Simulation summary

r²SCAN run on monoclinic HfO2, Fe_Hf, -2 charge state with 4 unpaired e⁻ finished: separation between iron and its 7th closest neighboring oxygen atom = 2.42 Å, spring constant along the line from iron to the 7th closest oxygen atom = -0.9 eV/Å²